Task: estimate the PET-OMat-S (machine-learned potential) result for a two-dimensional (2D) nanosheet of Al$_{5}$In$_{3}$Ga$_{4}$Te$_{2}$Se$_{10}$.
Answer: enthalpy of formation -0.57 eV/atom

Q: What does PBEsol give for ZrTiSi4 (space group Amm2) (remark: doubtful: it includes the strain energy of another functional's geometry)?
A: The enthalpy of formation is -0.71 eV/atom.

Q: What does AM05 give for HfZrAl$_{6}$ (space group Cmcm)?
A: The enthalpy of formation is -0.46 eV/atom.

Q: What does PBEsol give for cesium hexafluorogermanate (Cs$_{2}$GeF$_{6}$) (space group P-3m1)?
A: The enthalpy of formation is -2.80 eV/atom.

Q: What does LDA give for a sheet of PdTa2N3Br3 (space group Cm) (1 layer)?
A: The enthalpy of formation is -0.86 eV/atom.

Q: What does WC give for HfZr2TiN4 (space group Cmmm)?
A: The enthalpy of formation is -1.88 eV/atom.

Q: What does PBEsol give for Li$_{2}$AgP (space group P6$_{3}$/mmc)?
A: The enthalpy of formation is -0.51 eV/atom.

Task: estimate the PBE result for rhombohedral BiAlO$_{3}$ (remark: doubtful: it includes the strain energy of another functional's geometry).
Answer: enthalpy of formation -2.06 eV/atom